Simulation summary

* amorphous In-Ga-Zn oxide (In:Ga:Zn = 3:2:1), In atom (neighbours O at 2.13, 2.16, 2.20, 2.21, 2.23 and 2.36 Å; nearest metal Ga at 3.16 Å; 2.63 Å from the defect) at interstitial H (charge 0; as H on metal; nearest metals Ga at 1.9 Å, In at 2.4 Å, In at 2.5 Å, In at 2.6 Å and Ga at 2.9 Å): LAK on r²SCAN geometries (remark: a learned potential made the glass; the isotropic part lacks core polarization; this form is never the stable one in HSE06) ¹¹⁵In Fermi contact hyperfine coupling -38.4 MHz, ¹¹⁵In A-tensor principal value (smallest by absolute value) -36.0 MHz, ¹¹⁵In HFCC (intermediate-magnitude principal component) -38.0 MHz, ¹¹⁵In hyperfine interaction along the principal axis of strongest coupling -41.1 MHz
* gas-phase dissociative electron attachment e⁻ + GeH2(iPr) → GeH(iPr)⁻ + H: PBE0-D3(BJ)//ωB97X-D3(BJ) (remark: not checked against measurements) thermochemical reaction threshold ΔE(0 K) 1.45 eV
* N2H4 adsorbed on Ru(0001) precovered with 1.3 (EtCp) per nm², 1.59 nm² cell: optB88-vdW//rev-vdW-DF2 (remark: the same calculation in rev-vdW-DF2 missed its lab check on clean surfaces; the clean surface's cell may differ in width) weakening of adsorption relative to the clean surface (positive if weaker) 0.26 eV
* monoclinic (P21/c) ZrO2 with La on 12.5% of the cation sites and compensating vacancies on 3.12% of the O sites, with the dopants filling adjacent cation planes in turn, normal to the polar phase's a axis, stress-free, Zr28La4O62 cell: r²SCAN+rVV10 average Born effective charge of La 4.25 e, average Born effective charge of Zr 5.26 e, average Born effective charge of O -2.65 e
* non-crystalline SiO2 with 4.1 surface OH groups per square nanometer, dichlorobis(cyclopentadienyl)hafnium adsorbed on a full inhibitor layer of (dimethylamino)trimethylsilane (bound by SiMe3(NMe2) + H* → SiC3H9* + C2H7N; 2.8 per nm²), less one molecule per cell,, 1.45 nm² cell: transition-state theory on ωB97M-V//r²SCAN+rVV10 (remark: not checked against measurements; one patch of a glass that a learned potential made; the slab has a lower form; with estimated vibrations) Arrhenius E_des for intact molecular desorption at 250 °C 0.87 eV, log10(k_des/s⁻¹) for molecular desorption at 150 °C 7.2, log10(k_des/s⁻¹) for molecular desorption at 250 °C 9.2, log10(k_des/s⁻¹) for molecular desorption at 350 °C 10.6
* free-standing (110) film of 11 cation layers cut from zinc blende (F-43m) GaN, indexed on a 4.5 × 4.5 × 4.5 Å cell, bare: r²SCAN+rVV10 (remark: the same calculation in HSE06 missed its lab check; the k-mesh can miss a band edge) E_vac − E_VBM(bulk) averaged over both surfaces 6.15 eV
* reaction Co(iPr-dad)* → Co(CH3CH(CH3)NCHCNCH(CH3)CH3)* + H* on Co/Si-terminated CoSi(100), iPr-dad: 1,4-diisopropyl-1,4-diazabutadiene: r²SCAN+rVV10//rev-vdW-DF2 (remark: this method puts whole depositions too far uphill; the energy of spin polarization is rev-vdW-DF2's; the slab's lower magnetic state isn't used) ΔE_rxn (species adsorbed separately) -0.21 eV
* a-Si3N4 slab terminated by NH2 (4.3 nm⁻²) and NH (4.3 nm⁻²), (cyclopentadienyl)tris(dimethylamido)hafnium adsorbed on a full inhibitor layer of acetic acid (bound by AcOH + NH2* → C2H3O2* + NH3; 4.3 per nm²), less one molecule per cell,, 1.16 nm² cell, gas at 10 Pa: transition-state theory on ωB97M-V//r²SCAN+rVV10 (remark: not checked against measurements; one patch of a glass that a learned potential made; the slab has a lower form; with estimated vibrations) log10 θeq of the intact molecule at 250 °C, neglecting reactions -5.5
* non-crystalline HfO2 with 6.7 surface OH groups per square nanometer, reaction O-H* + HfI4 → O-HfI3* + HI at a full inhibitor layer of butanethiol (bound by BuSH + OH* → C4H9S* + H2O; 3.3 per nm²), 1.19 nm² cell: optB88-vdW//r²SCAN+rVV10 (remark: not checked against measurements; one patch of a glass that a learned potential made) ETS relative to the separated reactants 0.13 eV, barrier height measured from the adsorbed state 1.38 eV, TS energy on the inhibited surface relative to that on the uninhibited surface, each at its best site 2.10 eV, energy of the adsorbed products relative to the separated reactants -0.09 eV, overall energy change of reaction from isolated reactants to isolated products 0.13 eV
* clean GaAs(001)-(2×4)β2, reaction GaCl(g) → GaCl* (adsorption of a growth species), 2.55 nm² cell: r²SCAN+rVV10 (remark: not checked against measurements) E_ads (negative for exothermic adsorption) -1.56 eV
* C14 HfAl2 in P63/mmc: optB88-vdW//rev-vdW-DF2 enthalpy of formation -0.43 eV atom⁻¹
* AlBrCl2(ads) on Al3Ti(110) with Al termination: rev-vdW-DF2 (remark: this method missed its lab check on binding energies) G_ads (harmonic), 10 Pa, 200 °C -0.80 eV, G_ads (harmonic), 10 Pa, 300 °C -0.54 eV, G_ads (harmonic), 10 Pa, 400 °C -0.28 eV
* the gas-phase ion-pair formation e⁻ + AsBr2 → AsBr⁺ + Br⁻ + e⁻: B2GP-PLYP-D3(BJ)//ωB97X-D3(BJ) (remark: not checked against measurements) thermochemical reaction threshold ΔE(0 K) 8.03 eV
* amorphous mixed oxide of indium, gallium and zinc in the atomic proportions 1:1:2, O atom (of a hydroxyl; neighbours Ga at 1.91 Å (which has 4 O), Zn at 2.00 Å (4 O); H at 0.968 Å; 0.97 Å from the defect) at interstitial H (charge +1; as a hydroxyl; nearest metals Ga at 2.4 Å, Zn at 2.5 Å, Ga at 3.2 Å, In at 3.3 Å and In at 3.6 Å): r²SCAN ΔSCF (remark: a learned potential made the glass; without the cell's charged background, about 0.2 eV higher per unit of positive charge) O 1s core-level shift (CLS) from the mean O binding energy in the pristine film 2.29 eV
* silicon, substitutional indium paired with substitutional nitrogen (In_Si–N_Si), charge 0, atom: In with 1 N at 2.51 Å and 3 Si at 2.55 Å, part of the defect: PBEsol ΔSCF on r²SCAN geometries (remark: such values missed their lab check, which had only other elements; one k-point can split like atoms by about 0.3 eV) In 3d core-level binding energy shift relative to substitutional In on the Si site in charge state -1 0.98 eV
* tantalum mononitride in P-6m2, no. 187, WC-type structure, in tension along [10-10], other stresses relaxed: RPBE (remark: the same calculation in r2SCAN missed its lab check) ideal tensile strength σ_ideal at the first Cauchy stress maximum 58.0 GPa
* reaction C2H4* → 2 CH2* on Al-terminated γ-TiAl(110): r²SCAN+rVV10//rev-vdW-DF2 (remark: not checked against measurements; the slab's lower magnetic state isn't used) ΔE_rxn (species adsorbed separately) -1.14 eV
* gas-phase reaction TeMe(OH) → TeMe + OH: a collision-limit estimate on r²SCAN-D4//PBE0-D3(BJ) (remark: not checked against measurements; spin-orbit coupling is treated only roughly) common logarithm of an upper bound on the high-pressure-limit rate constant in s⁻¹ at 200 °C -10.9, common logarithm of an upper bound on the high-pressure-limit rate constant in s⁻¹ at 300 °C -6.1, common logarithm of an upper bound on the high-pressure-limit rate constant in s⁻¹ at 400 °C -2.7
* reaction of adsorbed cyclo[CH(O)CHCHCHCHCH] with adsorbed O to adsorbed cyclo[CCHCHCH(O)CHCH] and OH on Mo(110): optB88-vdW//rev-vdW-DF2 (remark: the same calculation in rev-vdW-DF2 missed its lab check) ΔE‡ from the separately adsorbed reactants 1.76 eV
* clean (100)-oriented TiN surface, reaction Ru(dmbd)(CO)3 → Ru(dmbd)(CO)2* + CO* (Ru(dmbd)(CO)3 = tricarbonyl(2,3-dimethylbutadiene)ruthenium) at a full inhibitor layer of butylphosphonic acid (bound by BuPO3H2 → PC4H10O3* + ½ H2; 5.6 per nm²), less one molecule per cell,, 1.78 nm² cell, gas at 10 Pa: transition-state theory on optB88-vdW//r²SCAN+rVV10 (remark: not checked against measurements; from a constrained structure, not a true saddle; its electronic state is in doubt; the final products' energy is unknown; with estimated vibrations) log10 of the net rate per site in s⁻¹ at 150 °C, ignoring competing reactions -48.8, log10 of the net rate per site in s⁻¹ at 250 °C, ignoring competing reactions -40.0, log10 of the net rate per site in s⁻¹ at 350 °C, ignoring competing reactions -34.0
* gas-phase dissociation SiCl3(NMe2)⁺ → SiCl3⁺ + NMe2: ωB97M-V//ωB97X-D3(BJ) (remark: not checked against measurements) D(0 K) 3.41 eV
* m-zirconium oxide, nitrogen on the oxygen site (N_O), charge 0, spin 1/2, on the O site with 3 Zr at a mean 2.09 Å, about C1 symmetry, nucleus: O with 3 Zr at 2.04 to 2.17 Å, 2.79 Å from the atom with the most spin: PBEsol on HSE06 geometries (remark: this charge is never the stable one; the sign means little, as η is near 1) ¹⁷O NQCC -0.94 MHz
* amorphous In-Ga-Zn oxide (In:Ga:Zn = 5:1:3), In atom (neighbours O at 2.07, 2.10, 2.12, 2.15 and 2.29 Å; nearest metal In at 3.21 Å; 3.31 Å from the defect) at an O vacancy holding one H (charge 0; as H on metal; the missing O was bonded to 2 In, 1 Ga and 1 Zn; nearest metals In at 2.0 Å, In at 2.0 Å, In at 2.6 Å, In at 3.3 Å and Ga at 3.5 Å): HSE06 on r²SCAN geometries (remark: a learned potential made the glass; the structure isn't a minimum in HSE06; it may ionize in a larger cell; this form is never the stable one in HSE06) s contribution to the local spin moment in the PAW sphere 0.006 electrons, p-electron spin moment of the atom within its PAW sphere 0.001 electrons, d-orbital spin population in the atom's PAW sphere 0.000 electrons
* gaseous Co(SiH3)(CO)2, name: dicarbonyl(silyl)cobalt: ωB97M-V//ωB97X-D3(BJ) (remark: not checked against measurements) anion vertical detachment energy 2.51 eV
* amorphous SiOₓ with x = 1.75 (modelled as Si40O70), reaction Si-O + H2O → Si-OH + H-O of one molecule with one Si-O bond, at one 1.63 Å bond picked for a low transition state, with the attacked Si bonded to 4 O, and the leaving O to 2 Si at an angle of 137° to the bond: PBE0-D3(BJ) on r²SCAN+rVV10 geometries (remark: barely checked against measurements; the glass is a bond-switching model; probably about 0.2 eV too low, to judge by coupled cluster on molecules) energy of the activated complex relative to the free gas and the bare glass 0.40 eV, activation energy relative to the molecule's lowest-energy state next to the bond 0.84 eV
* beta-Ga2O3 in C2/m, Cr on Ga's site, on the Ga site with 4 O neighbours at a mean 1.84 Å, net spin 1 μB at charge +2 and 2 μB at charge +1, in a metastable form at charge +1: DFT-r2SCAN (remark: from an extrapolated curve; such barriers missed their lab check, and real ones can be far lower) electron capture barrier Eb (classical, CCD, initial charge state q = +2) 0.37 eV
* gas-phase ion-pair formation e⁻ + Zn(OH)(hfac) → Zn(hfac)⁺ + OH⁻ + e⁻, hfac: hexafluoroacetylacetonato: PBE0-D3(BJ)//ωB97X-D3(BJ) (remark: not checked against measurements) thermochemical reaction threshold ΔE(0 K) 10.25 eV
* a-Al2O3/a-In3GaZn2O8 stack, model's 8 O atoms bonded to two Al and one In in the amorphous Al2O3 in a stack: PBEsol on HSE06 geometries (remark: atoms' shifts narrowly missed their lab check; one small model of the interface; includes this model's interface dipole) mean initial-state O 1s BE shift vs. the mean line inside the a-In3GaZn2O8 -0.49 eV, min. initial-state O 1s CLS (vs. a-In3GaZn2O8 interior average) -0.91 eV, maximum initial-state O 1s core-level shift relative to the mean line inside the amorphous In3GaZn2O8 -0.14 eV
* SiC in P63mc, slip by 1/3[-1-123] on (11-22), between atomic planes 0.99 Å apart: LDA on r²SCAN geometries (remark: not checked against measurements) unstable stacking fault energy γ_usf with relaxation only normal to the slip plane 5183 mJ/m²
* dissociation of adsorbed SiBrCl2 into SiCl2* and Br* on Si-terminated t-WSi2(112) (tetragonal): RPBE//rev-vdW-DF2 (remark: the saddle is mainly another motion than the bond's breaking) transition-state energy relative to the adsorbed reactant 0.53 eV
* aqueous cleavage of the Si-O bond of Si(OSiH3)2(CH3)-OSiH3 (a cluster model of a low-k organosilicate) by water (helped by F⁻), 3 further explicit waters, etchant at 1 mol/L, associative path: ωB97M-V/SMD//B3LYP-D4 (remark: this method missed its lab check) largest free energy barrier at 25 °C measured from the reactants or any preceding minimum 103.4 kJ mol⁻¹, common logarithm of the transition-state theory (TST) rate per bond per second in 1 molar etchant at 25 °C -5.3, dilute-limit log k at 25 °C (k = second-order Eyring rate constant per bond in M⁻¹ s⁻¹) -5.3
* hcp Ru(0001) / 3 atomic planes of Ta-terminated rock-salt TaN(111) / fcc Rh(111) junction, listed from the bottom up, matched at 4:3:4 surface cells, strained by up to 0.3%, each crystal's close-packed rows turned from the last one's by 30° then 30°: DFT-r2SCAN (remark: an idealized interface) interfacial interlayer distance at the lower Ru/TaN interface 2.20 Å, smallest ruthenium-nitrogen distance between the lower Ru and the TaN 3.61 Å, smallest ruthenium-tantalum distance between the lower Ru and the TaN 2.46 Å